Calculated properties

Calculations on tetragonal AlBN2 in No. 115 ((001) plane strained biaxially by +3%) with PBEsol on HSE06 bands + SOC yield an electron mobility at 300 K (mean over directions) of 488.8 cm²/(V s), an electron mobility at 300 K (in the strained plane, on average) of 565.5 cm²/(V s), an electron mobility at 300 K (normal to the strained plane) of 335.5 cm²/(V s), a hole mobility at 300 K (mean over directions) of 48.39 cm²/(V s), a hole mobility at 300 K (in the strained plane, on average) of 51.43 cm²/(V s) and a hole mobility at 300 K (normal to the strained plane) of 42.30 cm²/(V s).
Calculations on lithium fluoride (at 3 GPa) with DFT (PBEsol) yield a mean electron mass of 0.92 m_e.